DFT results

monoclinic RbAu(SeO4)2 in C2/m, #12 by r2SCAN + spin-orbit coupling -> valence spin splitting 0.00 meV, valence spin splitting coefficient α 0.00 eV Å, conduction spin splitting 0.00 meV, conduction spin splitting coefficient α 0.00 eV Å